## GaNi₂Sc₂ (Immm)
PET-OMat-S (machine-learned potential) results
G_Hill: 42.31 GPa
E_VRH: 112.4 GPa
polycrystalline Poisson's ratio ν (Hill average): 0.328
vL (polycrystal): 5.364 km s⁻¹
vt (polycrystal): 2.715 km s⁻¹
Debye temperature derived from elastic moduli: 359.4 K

## Ga5P4Sb (Cm)
GFN1-xTB (tight binding) results
G_Hill: 35.03 GPa
E_VRH: 89.34 GPa
polycrystalline Poisson's ratio ν (Hill average): 0.275
theoretical Vickers hardness (Hv, empirical model): 5.289 GPa
vL (polycrystal): 5.196 km s⁻¹
vt (polycrystal): 2.893 km s⁻¹

## Heusler SnCo₂Fe
PET-OMat-S (machine-learned potential) results
G_Hill: 45.54 GPa
E_VRH: 124.4 GPa
second-order elastic constant C11: 181.4 GPa
second-order elastic constant C12: 141.6 GPa
second-order elastic constant C44: 78.48 GPa
polycrystalline Poisson's ratio ν (Hill average): 0.366

## Ti2C (Fd-3m)
PET-OMAD-S (machine-learned potential) results
G_Hill: 85.89 GPa
E_VRH: 213.4 GPa
second-order elastic constant C11: 200.3 GPa
second-order elastic constant C12: 107.2 GPa
second-order elastic constant C44: 129.3 GPa
polycrystalline Poisson's ratio ν (Hill average): 0.243

## Ac3LuO6 (Cm)
r²SCAN results
G_Hill: 36.53 GPa
E_VRH: 95.48 GPa
highest Gamma-point phonon wavenumber of the calculated cell: 543.3 cm⁻¹
ΔH_mix relative to Ac₂O₃ (P3̄m1) and Lu₂O₃ (P3̄m1): 54.58 meV per atom
polycrystalline Poisson's ratio ν (Hill average): 0.307
vL (polycrystal): 3.799 km s⁻¹

## PdBaH₆ (R3̄m)
PET-MAD-S 1.6 (machine-learned potential) results
G_Hill: 19.73 GPa
E_VRH: 48.95 GPa
second-order elastic constant C11: 56.16 GPa
second-order elastic constant C12: 16.96 GPa
second-order elastic constant C13: 20.82 GPa
second-order elastic constant C33: 53.41 GPa

## Ir2Zn3 (P-3m1)
PET-OMat-S (machine-learned potential) results
G_Hill: 43.21 GPa
E_VRH: 117.5 GPa
second-order elastic constant C11: 207.0 GPa
second-order elastic constant C12: 108.3 GPa
second-order elastic constant C13: 81.44 GPa
second-order elastic constant C33: 304.6 GPa

## CuPd₂Y₃ (P4/mmm)
PET-OMat-S (machine-learned potential) results
G_Hill: 27.63 GPa
E_VRH: 74.24 GPa
second-order elastic constant C11: 112.3 GPa
second-order elastic constant C12: 63.88 GPa
second-order elastic constant C13: 62.95 GPa
second-order elastic constant C33: 107.5 GPa

## ordered Mg₀.₅Cd₀.₂₅Hg₀.₂₅Te (I4̄)
SevenNet-0 (machine-learned potential) results
G_Hill: 11.21 GPa
E_VRH: 30.49 GPa
second-order elastic constant C11: 45.54 GPa
second-order elastic constant C12: 31.21 GPa
second-order elastic constant C13: 31.76 GPa
second-order elastic constant C33: 46.20 GPa

## GaB4P5 (R3m)
PET-OMat-S (machine-learned potential) results
G_Hill: 103.7 GPa
E_VRH: 244.3 GPa
second-order elastic constant C11: 257.3 GPa
second-order elastic constant C12: 40.13 GPa
second-order elastic constant C13: 58.45 GPa
second-order elastic constant C33: 318.2 GPa

## Au₇Ni (Fm3̄m)
EAM (force field) results
G_Hill: 33.38 GPa
E_VRH: 93.96 GPa
second-order elastic constant C11: 193.3 GPa
second-order elastic constant C12: 157.1 GPa
second-order elastic constant C44: 50.29 GPa
polycrystalline Poisson's ratio ν (Hill average): 0.407

## ZrCu₂Se₃ (C2/m)
PET-OMat-S (machine-learned potential) results
G_Hill: 21.10 GPa
E_VRH: 54.93 GPa
polycrystalline Poisson's ratio ν (Hill average): 0.302
vL (polycrystal): 3.562 km s⁻¹
vt (polycrystal): 1.898 km s⁻¹
Debye temperature derived from elastic moduli: 227.0 K

## CdO (Pm3̄n)
PBEsol results
G_Hill: 13.59 GPa
E_VRH: 38.70 GPa
second-order elastic constant C11: 118.7 GPa
second-order elastic constant C12: 67.83 GPa
second-order elastic constant C44: 8.68 GPa

## ordered Mg₀.₂₅Cd₀.₂₅Hg₀.₅Te (P4̄2m)
PBEsol results
G_Hill: 13.30 GPa
E_VRH: 35.92 GPa
highest Gamma-point phonon wavenumber of the calculated cell: 244.0 cm⁻¹
ΔH_mix relative to MgCd₃Te₄ (P4̄3m) and MgHg₃Te₄ (P4̄3m): 1.603 meV per atom
polycrystalline Poisson's ratio ν (Hill average): 0.351
vL (polycrystal): 3.011 km s⁻¹

## ordered Ta₀.₅Nb₀.₅Al₂ (F4̄3m)
PET-MAD-S 1.6 (machine-learned potential) results
G_Hill: 105.2 GPa
E_VRH: 256.3 GPa
second-order elastic constant C11: 293.5 GPa
second-order elastic constant C12: 80.72 GPa
second-order elastic constant C44: 104.4 GPa
polycrystalline Poisson's ratio ν (Hill average): 0.218

## CdRbP (P6₃/mmc)
PBEsol results
G_Hill: 20.91 GPa
E_VRH: 51.65 GPa
second-order elastic constant C11: 92.91 GPa
second-order elastic constant C12: 34.54 GPa
second-order elastic constant C13: 10.03 GPa